compound; system; method; mean Bader charge of Zr [e]; mean Bader charge of O [e]
antipolar orthorhombic Pbca ZrO2; polar-phase (011) in-plane lattice, ε∥ = +3%, this phase in its lowest-energy epitaxial orientation; r2SCAN+rVV10; 2.69; -1.34